Formula; Symmetry; Case; Theory; CBM depth below vacuum [eV]
GeCrTe3; R-3; 2D sheet, 1-layer slab; LDA; 4.82